Computed values

crystal; symmetry; case; theory; remark; result
Ni2GdP2; I4/mmm; +1.6% [100] uniaxial strain; EV93; -; "density of states within about 0.2 eV of the Fermi level 0.338 states/eV per atom; spin polarisation near the Fermi level 0.02 %; largest spin moment on one atom 6.742 μB"
La4RhAg2In; R-3m; +3% biaxial strain in the (0001) plane; DFT (r2SCAN); -; "density of states within about 0.2 eV of the Fermi level 0.772 states/eV per atom; energy relative to the unstrained cell 13.30 meV/atom; mean in-plane stress, positive in tension 2.517 GPa"
In3Pd2Y3; P-62m; biaxially strained by -0.8% in the (0001) plane; rMS-RPBEl; -; "density of states within about 0.2 eV of the Fermi level 0.612 states/eV per atom; energy relative to the unstrained cell 1.255 meV/atom; mean in-plane stress, positive in tension -0.853 GPa"
CuY; Cmcm; lattice parameters set to YAu values; optB88-vdW; -; "density of states within about 0.2 eV of the Fermi level 0.915 states/eV per atom; mean Fermi velocity 2.967 10⁵ m/s"
NiIr2; P-3m1; biaxially strained by -0.75% in the (11-20) plane; HSE12s; -; "density of states within about 0.2 eV of the Fermi level 0.661 states/eV per atom; mean Fermi velocity 6.655 10⁵ m/s; energy relative to the unstrained cell 3.271 meV/atom; mean in-plane stress, positive in tension -5.594 GPa"
FePd3Au; Cmcm; on the lattice of FePd3Cu; DFT (PBEsol); -; "density of states within about 0.2 eV of the Fermi level 0.624 states/eV per atom; spin polarisation near the Fermi level -53.21 %; largest spin moment on one atom 3.208 μB"
Ru2Zr3Si4; C2/m; -; BLYP; -; density of states within about 0.2 eV of the Fermi level 0.497 states/eV per atom
Ti6Ga2C; Fm-3m; -; DFT (r2SCAN); -; "density of states within about 0.2 eV of the Fermi level 1.016 states/eV per atom; spin polarisation near the Fermi level -22.83 %; largest spin moment on one atom 0.367 μB"
Pt7Mo; I4/mmm; -; OFR2; -; density of states within about 0.2 eV of the Fermi level 1.210 states/eV per atom
Ti2WZr2C5; R3m; -; AM05; -; density of states within about 0.2 eV of the Fermi level 0.264 states/eV per atom
CuRuP; F-43m; -; DFT (r2SCAN); -; "density of states within about 0.2 eV of the Fermi level 0.476 states/eV per atom; mean Fermi velocity 6.387 10⁵ m/s; shear modulus (Hill average) 66.91 GPa; Young's modulus (Hill average) 180.9 GPa; elastic constant C11 292.0 GPa; elastic constant C12 159.3 GPa"
Ta3MoN2; P3m1; +1.5% biaxial strain in the (0001) plane; DFT (PBEsol); -; "density of states within about 0.2 eV of the Fermi level 0.492 states/eV per atom; energy relative to the unstrained cell 6.044 meV/atom; mean in-plane stress, positive in tension 5.167 GPa"
Rh2Mn2Ba2As3P; C2; 4.5 GPa; BEEF-vdW; -; density of states within about 0.2 eV of the Fermi level 0.550 states/eV per atom
ZrMo2Se4Te2; Cm; +3% biaxial strain in the (010) plane, other dimensions held; DFT (r2SCAN); -; density of states within about 0.2 eV of the Fermi level 0.456 states/eV per atom
TaAsTe; P4/nmm; lattice parameters set to TaAsSe values; DFT (PBEsol); -; density of states within about 0.2 eV of the Fermi level 0.736 states/eV per atom
LiO2; Fm-3m; -; DFT (PBEsol); -; "density of states within about 0.2 eV of the Fermi level 0.701 states/eV per atom; mean Fermi velocity 6.073 10⁵ m/s; energy relative to the Pnnm structure 947.0 meV/atom"
Cu2AgRh; Pmm2; -; optB88-vdW; -; density of states within about 0.2 eV of the Fermi level 0.704 states/eV per atom
CoRu3Zr2Si2Ge; Amm2; -; BEEF-vdW; -; density of states within about 0.2 eV of the Fermi level 0.629 states/eV per atom
PbSeS; P-4m2; -; r²SCAN+D3(BJ); doubtful: it relaxed to a cell whose proportions differ from the given one's by over 8%; "density of states within about 0.2 eV of the Fermi level 0.165 states/eV per atom; shear modulus (Hill average) 7.63 GPa; Young's modulus (Hill average) 21.16 GPa; elastic constant C11 68.61 GPa; elastic constant C12 19.45 GPa; elastic constant C13 27.17 GPa"
Mg3Lu4Al; P4/mmm; -; MS-B86bl; -; density of states within about 0.2 eV of the Fermi level 0.769 states/eV per atom
TaN; P-62m; -; hybrid DFT (HSE06); -; density of states within about 0.2 eV of the Fermi level 0.065 states/eV per atom
PdAu2F5; C2/m; +2% uniaxial strain along [100], other dimensions held; rev-vdW-DF2; doubtful; density of states within about 0.2 eV of the Fermi level 0.391 states/eV per atom
Mo2HfSe2Te4; P3m1; lattice parameters set to TiMo2Se2Te4 values; hybrid DFT (HSE06); -; density of states within about 0.2 eV of the Fermi level 0.124 states/eV per atom
Co4NbMn; F-43m; -; revTPSS; -; "density of states within about 0.2 eV of the Fermi level 0.994 states/eV per atom; spin polarisation near the Fermi level -52.86 %; largest spin moment on one atom 3.359 μB"